{"formula": "Sr3ZnNiO6", "sg": "R-3c", "xc": "r2SCAN+U", "energy spacing of the two uppermost valence bands [eV]": 0.00}